Simulation summary

ωB97M-V/SMD//B3LYP-D4 with no outer waters run on [Cr(C2H8N2)2(H2O)2]³⁺(aq), octahedral, quartet, ligand bound by 4 amine N; ligand, in any protonation state: ethylenediamine finished: min. WBO(Cr–N_amine) = 0.38, greatest Cr–amino N bond order (Wiberg) to the ligand = 0.43, Wiberg index of the chromium–water bond = 0.30